Calculations on the (011) surface of SrZr(PO4)2 (space group P-1) (ending in O over 2 O) with r2SCAN yield a perpendicular relaxation of the outermost oxygen atoms away from the slab's central plane of -0.07 Å.